Computed values

Ta13Nb3 (space group Amm2, #38) / r2SCAN meta-GGA / Ta 5d contribution to N(EF) in states per eV per Ta atom 1.09 / Nb 4d contribution to N(EF) in states per eV per Nb atom 1.06
Ni7SnP2 (space group I4/mmm, #139) / r2SCAN meta-GGA / Ni 3d contribution to N(EF) in states per eV per Ni atom 0.62 / Sn 5s contribution to N(EF) in states per eV per Sn atom 0.039 / Sn 5p contribution to N(EF) in states per eV per Sn atom 0.28 / P 3p contribution to N(EF) in states per eV per P atom 0.35
LiAcIr2Ga2 (space group P-3m1, #164) / r2SCAN meta-GGA / Ac 6d contribution to N(EF) in states per eV per Ac atom 0.31 / Ac 5f contribution to N(EF) in states per eV per Ac atom 0.098 / Ir 5d contribution to N(EF) in states per eV per Ir atom 0.31 / Ga 4s contribution to N(EF) in states per eV per Ga atom 0.039 / Ga 4p contribution to N(EF) in states per eV per Ga atom 0.32
Cu2Zn7 (space group P-31m) / r2SCAN meta-GGA / Cu 3d contribution to N(EF) in states per eV per Cu atom 0.063 / Zn 3d contribution to N(EF) in states per eV per Zn atom 0.007
Mg3In4Bi5 (space group C2/m, #12) / r²SCAN+rVV10 / In 5s contribution to N(EF) in states per eV per In atom 0.15 / In 5p contribution to N(EF) in states per eV per In atom 0.28 / Bi 6s contribution to N(EF) in states per eV per Bi atom 0.025 / Bi 6p contribution to N(EF) in states per eV per Bi atom 0.38
Cu6Au5In (space group Cmmm, #65) / r2SCAN meta-GGA / Cu 3d contribution to N(EF) in states per eV per Cu atom 0.10 / Au 5d contribution to N(EF) in states per eV per Au atom 0.088 / In 5s contribution to N(EF) in states per eV per In atom 0.13 / In 5p contribution to N(EF) in states per eV per In atom 0.50
Ti4C3P (space group P6_3/mmc, #194) / r2SCAN meta-GGA / Ti 3d contribution to N(EF) in states per eV per Ti atom 0.49 / C 2p contribution to N(EF) in states per eV per C atom 0.072 / P 3p contribution to N(EF) in states per eV per P atom 0.19
Cr3Pd12Au (space group P4/mmm) / r2SCAN meta-GGA / Cr 3d contribution to N(EF) in states per eV per Cr atom 1.73 / Pd 4d contribution to N(EF) in states per eV per Pd atom 1.24 / Au 5d contribution to N(EF) in states per eV per Au atom 0.33
Y2Ru5InB2 (space group P4/mbm, #127) / r2SCAN meta-GGA / Y 4d contribution to N(EF) in states per eV per Y atom 0.30 / Ru 4d contribution to N(EF) in states per eV per Ru atom 1.31 / In 5s contribution to N(EF) in states per eV per In atom 0.013 / In 5p contribution to N(EF) in states per eV per In atom 0.26 / B 2p contribution to N(EF) in states per eV per B atom 0.24
MnNiSi (space group P-62m, #189) / r2SCAN meta-GGA / Mn 3d contribution to N(EF) in states per eV per Mn atom 0.30 / Ni 3d contribution to N(EF) in states per eV per Ni atom 0.22 / Si 3p contribution to N(EF) in states per eV per Si atom 0.14
ScIrH3 (space group Cmcm) / r2SCAN meta-GGA / Sc 3d contribution to N(EF) in states per eV per Sc atom 0.26 / Ir 5d contribution to N(EF) in states per eV per Ir atom 0.16 / H 1s contribution to N(EF) in states per eV per H atom 0.016
Cr2V4S9 (space group C2/c, #15) / r2SCAN meta-GGA / Cr 3d contribution to N(EF) in states per eV per Cr atom 0.15 / V 3d contribution to N(EF) in states per eV per V atom 0.90 / S 3p contribution to N(EF) in states per eV per S atom 0.21
Dy5Pd2In4 (space group Pbam, #55) / r2SCAN meta-GGA / Dy 5d contribution to N(EF) in states per eV per Dy atom 0.82 / Pd 4d contribution to N(EF) in states per eV per Pd atom 0.12 / In 5s contribution to N(EF) in states per eV per In atom 0.030 / In 5p contribution to N(EF) in states per eV per In atom 0.37
AgZn4 (space group Immm, #71) / r2SCAN meta-GGA / Ag 4d contribution to N(EF) in states per eV per Ag atom 0.032 / Zn 3d contribution to N(EF) in states per eV per Zn atom 0.006
TiPd6Te (space group P4/mmm, #123) / r2SCAN meta-GGA / Ti 3d contribution to N(EF) in states per eV per Ti atom 0.92 / Pd 4d contribution to N(EF) in states per eV per Pd atom 0.37 / Te 5s contribution to N(EF) in states per eV per Te atom 0.029 / Te 5p contribution to N(EF) in states per eV per Te atom 1.07
Sr2Ni3PdGe4 (space group P-4m2, #115) / r2SCAN meta-GGA / Sr 4d contribution to N(EF) in states per eV per Sr atom 0.42 / Ni 3d contribution to N(EF) in states per eV per Ni atom 0.60 / Pd 4d contribution to N(EF) in states per eV per Pd atom 0.33 / Ge 4s contribution to N(EF) in states per eV per Ge atom 0.037 / Ge 4p contribution to N(EF) in states per eV per Ge atom 0.46